Compound  Symmetry  Functional  Formation enthalpy [eV/atom]
Ga<sub>2</sub>In<sub>2</sub>SSe<sub>3</sub>  P3m1  PBE+D3(BJ)  -0.5